Simulation summary

Sn2ZrS3Te3 [P3m1] by r²SCAN => density of states within about 0.2 eV of the Fermi level 0.200 states/eV per atom
CsKNa2Cd4P4 [I4mm] by r²SCAN => electron effective mass 0.12 electron masses